Calculated properties

formula, space group, method, result
NaRhF6, Fm-3m, DFT (r2SCAN), a-axis length 8.250 angstrom; crystal density 2.838 g/cm³; average nearest-neighbour interatomic distance 1.913 angstrom; smallest interatomic separation 1.864 angstrom
orthorhombic intermetallic Nb2V3W3, #65, HISS, mean atomic volume 15 Å3/atom